HSE03 predicts that Cu$_2$CdPbS$_2$Se$_2$ in No. 5 (+2.4% [010]/[100] shear strain) has an E(ε) − E(0) of 1.355 meV/atom and a τ of 0.758 GPa.
PET-OMAD-S (machine-learned potential) predicts that TiSi$_2$C$_3$ in No. 156 (P = 10 GPa) has a V/N of 10.7 Å3/atom.
DFT (PBEsol) gives In$_2$SnO$_5$ in No. 63 a static relative permittivity of 11.1.
DFT (PBEsol) gives AlGaSb2 in P3m1 (3 + 3 superlattice) a V/N of 28.8 Å3/atom.
MACE-MPA-0 (machine-learned potential) predicts that Mg$_2$SnO$_4$ in No. 55 has a V/N of 11.5 Å3/atom.
DFT (PBEsol) predicts that Mg4Bi2AsPO12 in Amm2 (at 3 GPa) (remark: without LO-TO splitting) has a highest Γ-point phonon frequency of 1104 1/cm.
r2SCAN meta-GGA predicts that GaInNAs in No. 31 (under biaxial strain of -3% in the (001) plane) has a V/N of 18.2 Å3/atom.
PET-MAD-S 1.6 (machine-learned potential) predicts that Li$_2$InAlSe$_4$ in No. 82 has an enthalpy of formation of -1.16 eV per atom.